Calculated properties

A pair made of a silicon dopant on an indium site and a nitrogen dopant on an oxygen site (Si_In–N_O) in bixbyite In2O3 (Ia-3) (charge +3, spin 1/2, on the In site with 6 O at a mean 2.19 Å, about C1 symmetry, nucleus: In with 6 O at 2.11 to 2.35 Å, 3.22 Å from the atom with the most spin) was studied in PBEsol on HSE06 geometries (remark: the isotropic part lacks core polarization), where its indium-115 isotropic HFC constant equals 55.7 MHz and its anisotropic ¹¹⁵In hyperfine interaction constant b (A∥ = a + 2b) equals 6.30 MHz.